DFT results

We ran GFN1-xTB (tight binding) on IrCoNi2Si4 in Pm (remark: doubtful: it relaxed to a cell whose proportions differ from the given one's by over 8%) and found that its lowest optical phonon at the zone centre (negative if imaginary) is 93.41 cm⁻¹.
We ran PBE+D3(BJ) on CuPt-ordered InP0.5As0.5 (+1% uniaxial strain along [0001]) and found that its lowest optical phonon at the zone centre (negative if imaginary) is 43.87 cm⁻¹.
When SnPtS4 in P3m1 is calculated with r2SCAN+D3(BJ), the lowest optical phonon at the zone centre (negative if imaginary) is 26.21 cm⁻¹, the mean electronic relative permittivity is 9.077 and the long-wavelength refractive index (mean over directions) is 3.013.
When SiGe in P3m1 (+1.6% biaxial strain in the (0001) plane, other dimensions held) is calculated with GFN1-xTB (tight binding), the lowest optical phonon at the zone centre (negative if imaginary) is 49.26 cm⁻¹.